Calculated properties

revTPSS predicts that a V_As[0] center (site 2 of 2) in TiAs (titanium arsenide) (space group #194) (simulation box of 32 atoms) has a density of electronic states g(E) within roughly 0.4 eV on either side of the Fermi level of 0.604 states/eV per atom.
DFT (PBEsol) gives a V_Ti[0] center in C49 titanium disilicide (space group #63) (simulation box of 30 atoms) a density of electronic states g(E) within roughly 0.4 eV on either side of the Fermi level of 0.285 states/eV per atom.
GFN1-xTB (tight binding) predicts that a Se_S[0] center (next to 3 Nb) in NbWS2Se2 (space group #156) (simulation box of 24 atoms) has a density of electronic states g(E) within roughly 0.4 eV on either side of the Fermi level of 0.517 states/eV per atom.
DFT (PBEsol) predicts that FeAl2O4 (iron aluminate) (space group #141) (remark: doubtful) has a density of electronic states g(E) within roughly 0.4 eV on either side of the Fermi level of 0.395 states/eV per atom.
r²SCAN+SOC predicts that ordered Be5Hf0.5Zr0.5 (space group #191) has a density of electronic states g(E) within roughly 0.4 eV on either side of the Fermi level of 0.223 states/eV per atom.
r²SCAN+rVV10 predicts that a V_Ta[0] center (site 1 of 2) in 6R-tantalum disulfide (simulation box of 24 atoms) has a density of electronic states g(E) within roughly 0.4 eV on either side of the Fermi level of 0.485 states/eV per atom.
DFT (PBE) gives a S_N center (next to 2 Hf, 1 Ti and 3 Zr) in TiZr2HfN4 (space group #10) (dopant: S, 25%) a density of electronic states g(E) within roughly 0.4 eV on either side of the Fermi level of 0.359 states/eV per atom.
GFN1-xTB (tight binding) gives Ge4SnC3 (space group #156) a density of electronic states g(E) within roughly 0.4 eV on either side of the Fermi level of 0.131 states/eV per atom.
DFT-LDA predicts that a neutral N vacancy in In3NPAs (space group P3m1) (24-atom cell) has a density of electronic states g(E) within roughly 0.4 eV on either side of the Fermi level of 0.203 states/eV per atom.
DFT-LDA predicts that Fe6ZrSi3Ge3 (space group #156) (remark: not the ground state) has a density of electronic states g(E) within roughly 0.4 eV on either side of the Fermi level of 0.980 states/eV per atom, a spin polarization P close to the Fermi level of -44.07 % and a largest on-site spin moment of 1.162 Bohr magnetons.
optB88-vdW gives Sn6CuAu5 (space group #148) a density of electronic states g(E) within roughly 0.4 eV on either side of the Fermi level of 0.364 states/eV per atom.
DFT (PBEsol) predicts that a Sn_Hf center in delta-hafnium nitride (dopant: Sn, 6.25%) has a density of electronic states g(E) within roughly 0.4 eV on either side of the Fermi level of 0.299 states/eV per atom.
DFT (r2SCAN) predicts that an O_i[0] center in MoZr3Hf2N6 (space group #6) (simulation box of 24 atoms) has a density of electronic states g(E) within roughly 0.4 eV on either side of the Fermi level of 0.282 states/eV per atom.
PBE+D3(BJ) gives PtSnSe4 (space group #15) (remark: doubtful) a density of electronic states g(E) within roughly 0.4 eV on either side of the Fermi level of 0.123 states/eV per atom.
r²SCAN+rVV10 predicts that 2H-lanthanum dibromide (space group #194) (remark: doubtful) has a density of electronic states g(E) within roughly 0.4 eV on either side of the Fermi level of 0.866 states/eV per atom.
DFT (r2SCAN) predicts that Ga6AsP2Sb3 (space group #157) has a density of electronic states g(E) within roughly 0.4 eV on either side of the Fermi level of 0.043 states/eV per atom.
DFT (PBEsol) gives W substituting for Co in C15 ZrCo2 (space group Fd-3m) (1 in 16) a density of electronic states g(E) within roughly 0.4 eV on either side of the Fermi level of 1.224 states/eV per atom.
DFT (r2SCAN) predicts that a Sn_Al center (next to 4 Rh and 4 Ru) in Al5Rh2Ru3 (space group #12) (dopant: Sn, 20%) has a density of electronic states g(E) within roughly 0.4 eV on either side of the Fermi level of 0.250 states/eV per atom.
LDA+SOC predicts that P substituting for S in Pt2SSe2Te (space group P3m1) (1 in 4) has a density of electronic states g(E) within roughly 0.4 eV on either side of the Fermi level of 0.287 states/eV per atom.
DFT (r2SCAN) gives Mo3NbS8 (space group #25) (remark: doubtful) a density of electronic states g(E) within roughly 0.4 eV on either side of the Fermi level of 0.224 states/eV per atom.
DFT (PBE) gives MnSb (manganese antimonide) (space group #194) a density of electronic states g(E) within roughly 0.4 eV on either side of the Fermi level of 0.625 states/eV per atom, a spin polarization P close to the Fermi level of -17.17 % and a largest on-site spin moment of 3.429 Bohr magnetons. Experimentally, it has an ordered moment of 3.3 μB (powder, for Mn, 293 K, form factor extrapolated to H = 0, neutron diffraction).
DFT (PBEsol) gives ordered Pt3Si1.5Ge0.5 (space group #12) a density of electronic states g(E) within roughly 0.4 eV on either side of the Fermi level of 0.344 states/eV per atom and a mixing energy relative to Pt3Ge2 and Pt3Si2 in the Cmcm structure of -3.718 meV/atom.
DFT (r2SCAN) predicts that a Ba_Sr center in CoYSrO4 (space group #107) (1 out of 5) (remark: doubtful: the average over energy may be far from the value at the Fermi level itself, and can even change the other way) has a density of electronic states g(E) within roughly 0.4 eV on either side of the Fermi level of 0.033 states/eV per atom.
LDA (VWN) predicts that Ga substituting for Al (14-fold site) in PtNi2Al3 (space group Cmmm) (16.7% Ga) has a density of electronic states g(E) within roughly 0.4 eV on either side of the Fermi level of 0.377 states/eV per atom.